DFT results

compound	symmetry	method	energy of formation [eV/atom]
NiPd₂Zn	P4/mmm	r²SCAN	-0.29
TbMoFe₁₁	Imm2	r²SCAN	0.05